{"compound": "reaction of Mo(C6H6)2 gas with 6 CH3CH(CH3)OH gas to form solid molybdenum, 6 CH3C(CH3)O(g) and 6 C2H4(g)", "method": "RPBE//rev-vdW-DF2", "remark": "this method missed its lab check, putting depositions too far uphill", "electronic reaction energy [eV]": 2.24, "reaction free energy with each gas at 1 bar (200 °C) [eV]": -3.14, "reaction free energy with each gas at 1 bar (300 °C) [eV]": -4.13, "reaction free energy with each gas at 1 bar (400 °C) [eV]": -5.10}
{"compound": "reaction 2 Al(C2H5)3(g) + 1/2 [NiCl2]2(g) → Ni(s) + 2 Al(C2H5)2Cl(g) + C2H4(g) + C2H6(g)", "method": "rev-vdW-DF2", "remark": "this method missed its lab check, putting depositions too far uphill", "electronic reaction energy [eV]": -3.17, "reaction free energy with each gas at 1 bar (200 °C) [eV]": -4.01, "reaction free energy with each gas at 1 bar (300 °C) [eV]": -4.18, "reaction free energy with each gas at 1 bar (400 °C) [eV]": -4.34}
{"compound": "reaction Ir(EtCp)(cod)(g) + 2 chd(g) → Ir(s) + cyclo[C(CHCH3)CHCHCHCH](g) + 10/3 C6H6(g) + 9/2 H2(g)", "system": "chd: 1,3-cyclohexadiene, cod: 1,5-cyclooctadiene", "method": "rev-vdW-DF2", "remark": "this method missed its lab check, putting depositions too far uphill", "electronic reaction energy [eV]": 0.99, "reaction free energy with each gas at 1 bar (200 °C) [eV]": -3.84, "reaction free energy with each gas at 1 bar (300 °C) [eV]": -4.64, "reaction free energy with each gas at 1 bar (400 °C) [eV]": -5.45}
{"compound": "reaction Ru(acac)2(CO)2(g) → Ru(s) + 5/2 C2H4(g) + 6 CO(g) + CH4(g)", "system": "acac: acetylacetonate", "method": "RPBE//rev-vdW-DF2", "remark": "this method missed its lab check, putting depositions too far uphill", "electronic reaction energy [eV]": 5.91, "reaction free energy with each gas at 1 bar (200 °C) [eV]": -1.09, "reaction free energy with each gas at 1 bar (300 °C) [eV]": -2.40, "reaction free energy with each gas at 1 bar (400 °C) [eV]": -3.70}
{"compound": "reaction Rh(EtCp)(cod)(g) + 39/2 HCHO(g) → Rh(s) + 39/2 CO(g) + 15 CH4(g)", "system": "cod: 1,5-cyclooctadiene", "method": "optB88-vdW//rev-vdW-DF2", "remark": "this method missed its lab check, putting depositions too far uphill", "electronic reaction energy [eV]": -7.80, "reaction free energy with each gas at 1 bar (200 °C) [eV]": -18.00, "reaction free energy with each gas at 1 bar (300 °C) [eV]": -20.00, "reaction free energy with each gas at 1 bar (400 °C) [eV]": -21.98}
{"compound": "reaction 10/3 RuAl(s) + [RuF5]2(g) → 10/3 AlF3(s) + 16/3 Ru(s)", "method": "r2SCAN+rVV10//rev-vdW-DF2", "remark": "this method missed its lab check, putting depositions too far uphill", "electronic reaction energy [eV]": -25.30, "reaction free energy with each gas at 1 bar (200 °C) [eV]": -23.71, "reaction free energy with each gas at 1 bar (300 °C) [eV]": -23.40, "reaction free energy with each gas at 1 bar (400 °C) [eV]": -23.09}
{"compound": "reaction Sc(acac)3(g) + 6 Al(CH3)3(g) → Al3Sc(s) + 3 Al(acac)(CH3)2(g) + 4 CH3CCH(g) + 10 H2(g)", "system": "acac: acetylacetonate", "method": "optB88-vdW//rev-vdW-DF2", "remark": "this method missed its lab check, putting depositions too far uphill", "electronic reaction energy [eV]": 9.70, "reaction free energy with each gas at 1 bar (200 °C) [eV]": 3.30, "reaction free energy with each gas at 1 bar (300 °C) [eV]": 2.30, "reaction free energy with each gas at 1 bar (400 °C) [eV]": 1.28}
{"compound": "growth of solid Pt2Si from vapor-phase reactants (2 PtF6 + 4 SiH3Cl → Pt2Si + 3 SiF4↑ + 4 H2↑ + 4 HCl↑)", "method": "RPBE//rev-vdW-DF2", "remark": "this method missed its lab check, putting depositions too far uphill", "electronic reaction energy [eV]": -30.44, "reaction free energy with each gas at 1 bar (200 °C) [eV]": -32.98, "reaction free energy with each gas at 1 bar (300 °C) [eV]": -33.48, "reaction free energy with each gas at 1 bar (400 °C) [eV]": -33.99}
{"compound": "reaction CoH(PF3)4(g) + 2 SiH4(g) → CoSi2(s) + 4 PF3(g) + 9/2 H2(g)", "method": "r2SCAN+rVV10//rev-vdW-DF2", "remark": "this method missed its lab check, putting depositions too far uphill", "electronic reaction energy [eV]": 1.22, "reaction free energy with each gas at 1 bar (200 °C) [eV]": -2.72, "reaction free energy with each gas at 1 bar (300 °C) [eV]": -3.45, "reaction free energy with each gas at 1 bar (400 °C) [eV]": -4.19}
{"compound": "reaction Pt(acac)2(g) + 1/2 Si2H6(g) → PtSi(s) + 2 CH3C(O)CHCCH2(g) + 1/2 H2(g) + 2 H2O(g)", "system": "acac: acetylacetonate", "method": "RPBE//rev-vdW-DF2", "remark": "this method missed its lab check, putting depositions too far uphill", "electronic reaction energy [eV]": 0.40, "reaction free energy with each gas at 1 bar (200 °C) [eV]": -2.20, "reaction free energy with each gas at 1 bar (300 °C) [eV]": -2.71, "reaction free energy with each gas at 1 bar (400 °C) [eV]": -3.22}